Computed values

- SiH3(NMe2) adsorbed on bare InAs(110), coverage 0.64 per nm², intact: r2SCAN+rVV10 slab deformation energy 0.19 eV, adsorbate distortion energy 0.21 eV, interaction energy between the distorted adsorbate and distorted surface -1.40 eV, nonlocal vdW term of the adsorption energy -0.38 eV
- ZrCl₄ on fluorinated α-Al₂O₃(1-102) with 8.2 nm⁻² terminal F and 8.2 nm⁻² bridging F, coverage 0.82 per nm², intact: r2SCAN+rVV10 (remark: partly dissociated, with a bond stretched by over 18%; the surface is metastable, as it has a lower form; a bond of the surface opens) slab deformation energy 1.97 eV, adsorbate distortion energy 2.36 eV, interaction energy between the distorted adsorbate and distorted surface -6.25 eV, nonlocal vdW term of the adsorption energy -0.42 eV, change in zero-point vibrational energy on adsorption 0.04 eV, maximum harmonic frequency of the adsorbate 488 cm^-1
- SiH3(NMe2) adsorbed on AlN(10-10), with one NH2 on each top Al and one H on each top N, coverage 1.08 per nm², intact: r2SCAN+rVV10 slab deformation energy 0.03 eV, adsorbate distortion energy 0.03 eV, interaction energy between the distorted adsorbate and distorted surface -0.51 eV, nonlocal vdW term of the adsorption energy -0.28 eV
- octafluorocyclobutane adsorbed on chlorinated monoclinic HfO2(-111), with 2.3 terminal Cl and 6.9 bridging Cl per nm², coverage 0.76 per nm², intact: r2SCAN+rVV10 slab deformation energy 0.00 eV, adsorbate distortion energy 0.00 eV, interaction energy between the distorted adsorbate and distorted surface -0.36 eV, nonlocal vdW term of the adsorption energy -0.29 eV
- Si2H6 adsorbed on Ge(100)-(2×1), with one OH and one H on each dimer, and every OH on the same side of the row, coverage 0.78 per nm², intact: r2SCAN+rVV10 (remark: at best metastable, as a reacted form is lower in r2SCAN+rVV10) slab deformation energy 0.07 eV, adsorbate distortion energy 0.07 eV, interaction energy between the distorted adsorbate and distorted surface -0.61 eV, nonlocal vdW term of the adsorption energy -0.28 eV
- HBr adsorbed on fluorinated bixbyite In₂O₃(111) with 10.1 F per nm², coverage 0.56 per nm², intact: r2SCAN+rVV10 (remark: one of several forms of this termination; at best metastable, as a reacted form is lower in r2SCAN+rVV10) slab deformation energy 0.15 eV, adsorbate distortion energy 0.00 eV, interaction energy between the distorted adsorbate and distorted surface -0.74 eV, nonlocal vdW term of the adsorption energy -0.19 eV, change in zero-point vibrational energy on adsorption 0.05 eV, maximum harmonic frequency of the adsorbate 2522 cm^-1
- atomic N adsorbed on bare 4H-SiC(11-20), coverage 0.93 per nm²: r2SCAN+rVV10 (remark: a bond of the surface opens) slab deformation energy 2.33 eV, interaction energy between the distorted adsorbate and distorted surface -6.79 eV, nonlocal vdW term of the adsorption energy -0.09 eV, change in zero-point vibrational energy on adsorption 0.11 eV, maximum harmonic frequency of the adsorbate 1031 cm^-1
- WCl₅/wurtzite ZnO(10-10) adsorption system, fluorinated surface with 11.9 fluorine atoms/nm², coverage 0.75 per nm², intact: r2SCAN+rVV10 (remark: partly dissociated, with a bond stretched by over 18%; the surface is metastable, as it has a lower form; at best metastable, as a reacted form is lower in r2SCAN+rVV10; a bond of the surface opens) slab deformation energy 4.24 eV, adsorbate distortion energy 2.35 eV, interaction energy between the distorted adsorbate and distorted surface -8.85 eV, nonlocal vdW term of the adsorption energy -0.83 eV, change in zero-point vibrational energy on adsorption 0.04 eV, maximum harmonic frequency of the adsorbate 396 cm^-1
- CF3 adsorbed on Si(111), with one H on each top Si atom, coverage 0.87 per nm², intact: r2SCAN+rVV10 (remark: at best metastable, as a reacted form is lower in r2SCAN+rVV10; a bond of the surface opens) slab deformation energy 2.34 eV, adsorbate distortion energy 0.23 eV, interaction energy between the distorted adsorbate and distorted surface -2.94 eV, nonlocal vdW term of the adsorption energy -0.14 eV, change in zero-point vibrational energy on adsorption 0.04 eV, maximum harmonic frequency of the adsorbate 1128 cm^-1
- TaCl₅ on clean β-Si₃N₄(0001), coverage 0.67 per nm², intact: r2SCAN+rVV10 (remark: partly dissociated, with a bond stretched by over 18%; the surface is metastable, as it has a lower form) slab deformation energy 1.43 eV, adsorbate distortion energy 2.79 eV, interaction energy between the distorted adsorbate and distorted surface -8.77 eV, nonlocal vdW term of the adsorption energy -0.66 eV, change in zero-point vibrational energy on adsorption 0.05 eV, maximum harmonic frequency of the adsorbate 456 cm^-1
- InMe3 adsorbed on fluorinated monoclinic ZrO2(001), with 7.5 bridging F per nm², coverage 0.93 per nm², intact: r2SCAN+rVV10 slab deformation energy 0.46 eV, adsorbate distortion energy 0.75 eV, interaction energy between the distorted adsorbate and distorted surface -2.33 eV, nonlocal vdW term of the adsorption energy -0.43 eV
- B₂H₆ adsorbed on the clean In₀.₅Ga₀.₅As(110) surface, coverage 0.69 per nm², intact: r2SCAN+rVV10 (remark: the alloy is an ordered stand-in) slab deformation energy 0.01 eV, adsorbate distortion energy 0.01 eV, interaction energy between the distorted adsorbate and distorted surface -0.36 eV, nonlocal vdW term of the adsorption energy -0.18 eV